First-principles data

[r2SCANh] Ba2TiTa2WO12 [P3]: formation energy = -3.13 eV/atom
[PBEsol] Ta5VRe4 [P4/mmm]: density = 17.86 g/cm³, energy above competing phases = 36 meV/atom, states at Fermi level = 0.29 per eV per atom
[r2SCAN] HfW2O8 [Pma2]: calculated band gap = 1.01 eV
[r2SCAN] MgMnB4 (010) surface [Cmmm]: surface energy = 2.52 J/m2
[r2SCAN+rVV10] Sc4Sb3Te [Cmmm]: density = 5.56 g/cm³, energy above competing phases = 8 meV/atom, cohesive energy = 4.68 eV/atom, states at Fermi level = 0.29 per eV per atom
[Boltzmann equation in the hybrid HSE06] Tm2O2(O2) [C2/m], temperature: 300: mean lattice thermal conductivity in HSE06 at 300 K = 18.5 W/(m K), lattice thermal conductivity in its worst direction at 300 K by the Boltzmann equation in HSE06 = 16.25 W/(m K), ratio of the best direction's lattice thermal conductivity to the worst's at 300 K by the Boltzmann equation in HSE06 = 1.21, mean width of the phonons, as a share of their frequency, at 300 K by the Boltzmann equation in HSE06 = 1.27 %, share of the lattice thermal conductivity that is tunnelling between modes at 300 K by the Boltzmann equation in HSE06 = 0.93 %
[r2SCAN+rVV10] Cs2TeI6 [Fm-3m]: density = 4.81 g/cm³, energy above competing phases = -81 meV/atom, cohesive energy = 2.37 eV/atom; vs experiment: density 4.7 g/cm³ (cubic)
[r2SCAN+U, with HSE06's ε∞] TiV2O6 [Amm2]: highest vibration at Γ, with the longitudinal shift = 884 cm⁻¹, largest principal refractive index = 2.66
[r2SCAN] CaPr3Zn2 [P4/mmm]: highest vibration at Γ, without the longitudinal shift = 134 cm⁻¹, lowest optical vibration = 51 cm⁻¹, frequency of Ca in step with its own copies = 102 cm⁻¹
[r2SCAN] TiSnF6 [P1]: calculated least direct gap = 3.43 eV
[HSE06] ZnBe4Te4Se [R3m], temperature: 300: lattice thermal conductivity along c at 300 K by the Boltzmann equation in HSE06 = 18.88 W/(m K)
[a photodiode's simulation (drift-diffusion, with HSE06's gap and AMSET on r2SCAN's bands)] AgBS2 [I-42d], wavelength: 355, thickness: 2000, diameter: 80, bias: 5, gap: HSE06, bands: semilocal: photodiode bandwidth = 3.98 GHz, quantum efficiency at 355 nm = 57 %, bandwidth-efficiency product = 2.25 GHz, saturation current density = 588.0 A/cm²
[Boltzmann equation in r2SCAN] K2PdTe [Cmcm], temperature: 300: mean width of the phonons, as a share of their frequency, at 300 K by the Boltzmann equation in r2SCAN = 11.30 %
[HSE06] HgSe2 [Pa-3]: calculated least direct gap = 0.23 eV, calculated band gap with spin-orbit coupling = 0.11 eV
[r2SCAN+rVV10] AgBi5Te2 [R3m]: formation energy = -0.07 eV/atom
[r2SCAN] CdZnSb3As [P41]: bulk modulus = 44 GPa
[HSE06] Na3InAs2 [Ibam]: calculated band gap = 1.05 eV
[r2SCAN+U] VWO4 [C2/m]: volume = 12.7 Å³/atom
[PBEsol] ThRh2Zn [P4/mmm]: calculated band gap = 0.00 eV
[r2SCAN+U+rVV10] Cu(CO)(BF4) [R3m]: formation energy = -2.05 eV/atom
[r2SCAN+rVV10] GeSi2As3 [Cm]: volume = 23.3 Å³/atom
[r2SCAN+rVV10] Tl2SiTe3 [P-1]: volume = 35.5 Å³/atom
[r2SCAN+rVV10] PbPoSe3 [R3m]: shear modulus = 17 GPa, Young's modulus = 43 GPa
[r2SCANh] CsGeBi [C2221]: formation energy = -0.30 eV/atom